Relaxed structures from a DFT study of Br2 adsorbed on bare monoclinic HfO2(-111)

They can include metastable forms and reference structures, such as a clean host or a free molecule. Learned potentials proposed many of the starting structures, and made any amorphous part.

A slab (Br2Hf36O72), relaxed in r2SCAN+rVV10 with the first 36 atoms held:
110
Lattice="11.8704 0 0 -4.9449 11.0328 0 0 0 26" pbc="T T F"
O 7.925 3.174 5
O 2.319 6.852 5
O -3.286 10.529 5
O 10.59 0.415 5.448
O 4.985 4.093 5.448
O -0.62 7.771 5.448
O 4.385 0.5 5.553
O -1.22 4.177 5.553
O 5.045 7.855 5.553
O 8.164 0.628 5.949
Hf 9.442 2.306 5.904
O 2.559 4.306 5.949
Hf 3.837 5.984 5.904
O -3.046 7.983 5.949
Hf -1.768 9.662 5.904
O 1.771 1.988 6.135
O 8.036 5.665 6.135
O 2.431 9.343 6.135
Hf 3.791 2.556 6.16
Hf -1.815 6.234 6.16
Hf 4.451 9.911 6.16
Hf 6.25 0.095 6.445
Hf 0.579 0.316 6.425
Hf 0.645 3.773 6.445
Hf 6.844 3.994 6.425
Hf 6.91 7.45 6.445
Hf 1.239 7.671 6.425
O 5.826 2.099 6.943
O 0.221 5.776 6.943
O 6.486 9.454 6.943
O -0.571 2.208 7.154
O 5.695 5.886 7.154
O 0.089 9.564 7.154
O 8.513 3.061 7.492
O 2.908 6.738 7.492
O -2.697 10.416 7.492
O 3.738 2.889 8.132
O -1.865 6.577 8.131
O 4.394 10.253 8.127
O 6.635 0.183 8.496
O 1.035 3.857 8.497
O 7.296 7.531 8.496
O 0.226 0.266 8.732
O 6.494 3.943 8.733
O 0.887 7.618 8.733
Hf 5.488 2.023 9.032
Hf -0.117 5.7 9.031
Hf 6.144 9.382 9.036
O 4.215 0.43 9.205
O -1.392 4.11 9.181
O 4.876 7.784 9.2
Hf -0.287 2.239 9.274
Hf 5.98 5.917 9.273
Hf 0.377 9.596 9.275
Hf 8.542 3.545 9.498
Hf 2.934 7.218 9.499
Hf -2.672 10.886 9.502
O 9.646 1.677 9.585
O 4.035 5.348 9.569
O -1.56 9.023 9.582
Hf 8.374 0.079 9.742
Hf 2.769 3.756 9.739
Hf -2.839 7.435 9.742
O 1.767 1.83 10.049
O 8.032 5.523 10.048
O 2.42 9.195 10.046
O 7.222 1.922 10.279
O 1.616 5.597 10.279
O -3.986 9.274 10.258
O 4.523 2.892 10.645
O -1.087 6.551 10.647
O 5.15 10.237 10.631
O -0.246 2.763 11.272
O 5.998 6.369 11.284
O 0.404 10.079 11.287
O 8.827 3.577 11.616
O 3.222 7.245 11.616
O -2.364 10.901 11.639
O 8.035 0.009 11.841
O 2.432 3.684 11.827
O -3.16 7.376 11.841
Hf 1.413 1.785 12.331
Hf 7.618 2.018 12.328
Hf 2.011 5.682 12.329
Hf -3.615 9.368 12.334
Hf 7.675 5.471 12.352
Hf 2.074 9.141 12.352
O 0.185 0.134 12.489
Hf 4.466 3.235 12.614
Hf -1.124 6.878 12.615
O 0.885 7.467 12.637
Hf 5.115 10.58 12.617
O 6.492 3.8 12.659
O 6.325 8.828 12.721
O 5.703 1.486 12.832
Hf -1.186 3.467 12.869
O 0.103 5.149 12.858
Hf 5.073 7.16 12.862
Hf -0.505 10.857 12.871
O 9.471 1.621 13.229
O 3.87 5.279 13.227
O 3.275 1.697 13.318
O -2.332 5.357 13.327
O -1.686 8.932 13.274
O 3.921 9.03 13.335
O 0.327 2.576 13.766
O 6.604 6.316 13.773
O 1 9.971 13.78
Br -3.383 9.63 15.078
Br 6.397 10.445 15.813

A slab (Br2Hf36O72), relaxed in r2SCAN+rVV10 with the first 36 atoms held:
110
Lattice="11.8704 0 0 -4.9449 11.0328 0 0 0 26" pbc="T T F"
O 7.925 3.174 5
O 2.319 6.852 5
O -3.286 10.529 5
O 10.59 0.415 5.448
O 4.985 4.093 5.448
O -0.62 7.771 5.448
O 4.385 0.5 5.553
O -1.22 4.177 5.553
O 5.045 7.855 5.553
O 8.164 0.628 5.949
Hf 9.442 2.306 5.904
O 2.559 4.306 5.949
Hf 3.837 5.984 5.904
O -3.046 7.983 5.949
Hf -1.768 9.662 5.904
O 1.771 1.988 6.135
O 8.036 5.665 6.135
O 2.431 9.343 6.135
Hf 3.791 2.556 6.16
Hf -1.815 6.234 6.16
Hf 4.451 9.911 6.16
Hf 6.25 0.095 6.445
Hf 0.579 0.316 6.425
Hf 0.645 3.773 6.445
Hf 6.844 3.994 6.425
Hf 6.91 7.45 6.445
Hf 1.239 7.671 6.425
O 5.826 2.099 6.943
O 0.221 5.776 6.943
O 6.486 9.454 6.943
O -0.571 2.208 7.154
O 5.695 5.886 7.154
O 0.089 9.564 7.154
O 8.513 3.061 7.492
O 2.908 6.738 7.492
O -2.697 10.416 7.492
O 3.738 2.903 8.122
O -1.866 6.568 8.129
O 4.395 10.267 8.133
O 6.643 0.179 8.499
O 1.029 3.856 8.499
O 7.301 7.541 8.494
O 0.23 0.276 8.733
O 6.484 3.941 8.734
O 0.893 7.625 8.732
Hf 5.501 2.02 9.04
Hf -0.117 5.702 9.03
Hf 6.139 9.388 9.025
O 4.217 0.424 9.167
O -1.393 4.109 9.219
O 4.871 7.789 9.165
Hf -0.302 2.259 9.301
Hf 5.989 5.925 9.279
Hf 0.38 9.6 9.274
Hf 8.516 3.527 9.504
Hf 2.939 7.23 9.501
Hf -2.662 10.878 9.468
O 9.65 1.678 9.586
O 4.053 5.351 9.604
O -1.565 9.027 9.573
Hf 2.778 3.773 9.718
Hf -2.842 7.431 9.738
Hf 8.362 0.099 9.77
O 1.76 1.831 10.046
O 8.034 5.513 10.035
O 2.429 9.202 10.054
O 7.229 1.924 10.285
O 1.62 5.603 10.271
O -3.983 9.287 10.269
O 4.45 2.819 10.617
O -1.07 6.579 10.632
O 5.171 10.231 10.636
O -0.214 2.756 11.347
O 6.047 6.51 11.259
O 0.41 10.095 11.281
O 8.867 3.575 11.63
O 3.228 7.251 11.612
O -2.352 10.95 11.588
O 2.43 3.678 11.818
O -3.17 7.377 11.816
O 8.017 0.026 11.865
Hf 1.518 1.716 12.194
O 6.414 3.842 12.264
Hf 7.658 5.473 12.348
Hf 2.003 5.676 12.325
Hf 2.098 9.15 12.345
Hf -3.579 9.362 12.32
Hf 7.634 2.034 12.447
O 0.277 0.14 12.592
Hf 4.475 3.253 12.572
Hf -1.112 6.936 12.591
O 0.901 7.466 12.636
Hf 5.167 10.576 12.595
O 5.703 1.523 12.87
Hf -1.324 3.518 12.864
O 0.112 5.109 12.873
Hf 5.079 7.175 12.857
O 6.41 8.84 12.884
Hf -0.491 10.848 12.88
O 9.705 1.523 12.999
O 3.876 5.282 13.195
O -2.299 5.43 13.234
O -1.713 8.981 13.202
O 3.258 1.682 13.302
O 3.951 9.033 13.311
O 6.561 6.246 13.764
O 1.011 9.967 13.773
O 0.411 2.614 13.871
Br 8.165 3.192 14.851
Br 0.307 1.661 15.421

A slab (Br2Hf36O72), relaxed in r2SCAN+rVV10 with the first 36 atoms held:
110
Lattice="11.8704 0 0 -4.9449 11.0328 0 0 0 26" pbc="T T F"
O 7.925 3.174 5
O 2.319 6.852 5
O -3.286 10.529 5
O 10.59 0.415 5.448
O 4.985 4.093 5.448
O -0.62 7.771 5.448
O 4.385 0.5 5.553
O -1.22 4.177 5.553
O 5.045 7.855 5.553
O 8.164 0.628 5.949
Hf 9.442 2.306 5.904
O 2.559 4.306 5.949
Hf 3.837 5.984 5.904
O -3.046 7.983 5.949
Hf -1.768 9.662 5.904
O 1.771 1.988 6.135
O 8.036 5.665 6.135
O 2.431 9.343 6.135
Hf 3.791 2.556 6.16
Hf -1.815 6.234 6.16
Hf 4.451 9.911 6.16
Hf 6.25 0.095 6.445
Hf 0.579 0.316 6.425
Hf 0.645 3.773 6.445
Hf 6.844 3.994 6.425
Hf 6.91 7.45 6.445
Hf 1.239 7.671 6.425
O 5.826 2.099 6.943
O 0.221 5.776 6.943
O 6.486 9.454 6.943
O -0.571 2.208 7.154
O 5.695 5.886 7.154
O 0.089 9.564 7.154
O 8.513 3.061 7.492
O 2.908 6.738 7.492
O -2.697 10.416 7.492
O 3.729 2.895 8.131
O -1.873 6.562 8.124
O 4.397 10.245 8.132
O 6.641 0.18 8.499
O 1.032 3.847 8.505
O 7.29 7.542 8.494
O 0.233 0.269 8.724
O 6.487 3.944 8.732
O 0.888 7.62 8.739
Hf 5.482 2.027 9.024
Hf -0.1 5.701 9.043
Hf 6.141 9.376 9.031
O 4.218 0.425 9.185
O -1.377 4.1 9.235
O 4.869 7.79 9.213
Hf -0.299 2.236 9.279
Hf 5.977 5.934 9.297
Hf 0.383 9.595 9.281
O 9.633 1.674 9.549
Hf 8.527 3.544 9.484
Hf 2.922 7.2 9.526
Hf -2.662 10.874 9.467
O 4.047 5.349 9.572
O -1.564 9.028 9.576
Hf 8.373 0.079 9.743
Hf -2.847 7.43 9.728
Hf 2.765 3.792 9.756
O 8.019 5.518 10.04
O 1.77 1.825 10.05
O 2.436 9.188 10.056
O 7.222 1.929 10.279
O 1.627 5.599 10.291
O -3.988 9.283 10.276
O 4.503 2.867 10.627
O -1.13 6.562 10.599
O 5.212 10.282 10.638
O -0.279 2.582 11.343
O 6.011 6.449 11.3
O 0.426 10.104 11.281
O 8.873 3.558 11.59
O -2.39 10.934 11.592
O 3.21 7.236 11.662
O 8.057 0.019 11.831
O 2.379 3.649 11.832
O -3.174 7.368 11.828
Hf 1.527 1.699 12.204
Hf 7.622 1.992 12.333
Hf -3.601 9.36 12.334
Hf 7.626 5.502 12.362
Hf 2.086 9.107 12.352
Hf 2.028 5.674 12.473
O 0.812 7.469 12.467
Hf 4.501 3.196 12.585
O 6.528 3.776 12.587
O 0.017 5.105 12.634
Hf -1.149 6.893 12.56
Hf 5.161 10.602 12.605
O 0.269 0.163 12.747
Hf -1.292 3.513 12.789
O 6.372 8.85 12.828
O 5.744 1.453 12.881
O 4.072 5.155 12.945
Hf 5.023 7.155 12.94
Hf -0.497 10.798 12.889
O -1.735 8.974 13.204
O 3.279 1.638 13.3
O 9.508 1.654 13.254
O -2.357 5.34 13.314
O 3.971 9.107 13.268
O 6.594 6.303 13.8
O 0.997 9.912 13.782
O 0.451 2.686 13.903
Br 1.469 3.951 14.83
Br 2.733 6.813 14.986
